First-principles data

The (001) surface of Ir2O2F3 [C2/c] (10.8 Å film) was studied in LDA, where its DOS near EF (about ±0.2 eV) equals 0.611 states/eV per atom.